With rev-vdW-DF2, we obtain for the band of the O-H stretch of OH bonded to Hf (the higher in wavenumber of 2 such; one mode per cell) at the reacting site after the step Hf-O-H* + SiH(NMe2)3 → Hf-O-SiH(NMe2)2* + HNMe2 (earlier: HfCl4 binds at O-H and loses Cl as HCl, then H2O replaces the grafted group's Cl with OH, releasing HCl (three times)) on α-cristobalite SiO2(101) surface with 4.9 single silanol groups per nm² (A_cell = 1.6 nm²) (remark: such values missed their lab check in r2SCAN+rVV10; the product may have lower forms) a harm. freq. of 3767 cm⁻¹.